Simulation summary

When rhombohedral F6 Mn1 Pt1 [R3̄] (T = 300 K) is calculated with r2SCAN+U, the frequency at which the normalised accumulated lattice thermal conductivity for 100 nm crystallites reaches 50% is 59 cm^-1 and the frequency at which the normalised accumulated lattice thermal conductivity for 100 nm crystallites reaches 90% is 162 cm^-1.

When rhombohedral Mg2 O6 Ta1 V1 [R3] (T = 600 K) is calculated with r2SCAN+U, the frequency at which the normalised accumulated lattice thermal conductivity for 100 nm crystallites reaches 50% is 79 cm^-1 and the frequency at which the normalised accumulated lattice thermal conductivity for 100 nm crystallites reaches 90% is 293 cm^-1.

We ran r2SCAN+U on Cr2TiO5 [Cmcm] (at 300 K) and found that its frequency at which the normalised accumulated lattice thermal conductivity for 100 nm crystallites reaches 50% is 138 cm^-1 and its frequency at which the normalised accumulated lattice thermal conductivity for 100 nm crystallites reaches 90% is 323 cm^-1.

We ran DFT-r2SCAN on monoclinic LiYO₂ [P2₁/c] (T = 300 K) and found that its frequency at which the normalised accumulated lattice thermal conductivity for 100 nm crystallites reaches 50% is 92 cm^-1 and its frequency at which the normalised accumulated lattice thermal conductivity for 100 nm crystallites reaches 90% is 269 cm^-1.